Calculated properties

interstitial C at the coincidence interface of C54 TiSi2(001) with N-terminated TiN(111) (one solute atom per 1.38 nm², matched at 7:19 surface cells, rotated by 4.2°, TiN strained by -3.1% and -3.6%, with a the shortest axis and c the longest) was studied in RPBE (remark: not checked against measurements; an idealized interface, with no sites tried inside the TiN), where its segregation energy at the most stable site, relative to an interstitial site in bulk TiSi₂ (negative = favourable) equals -1.73 eV.